Calculated properties

heavily doped InGaZnO4 (R3m) in which 1.4×10²¹ cerium atoms per cm³ replace 11.1% of the gallium atoms, layered Ga/Zn ordering, periodically repeated neutral impurities, r2SCAN lattice of the pure host crystal, spin-orbit coupling not included | TASK on r2SCAN geometries (remark: not checked against measurements; dopant states pin the Fermi level, so the carrier count is an estimate) | mean energy of the minority-spin Ce f level in the conduction band (above the valence band edge): 4.67 eV | bottom of the minority-spin Ce f level in the conduction band (above the valence band edge): 4.34 eV | top of the minority-spin Ce f level in the conduction band (above the valence band edge): 5.47 eV | filling of the minority-spin Ce f level in the conduction band: 0.0 % | share on Ce of the minority-spin Ce f level in the conduction band: 89 %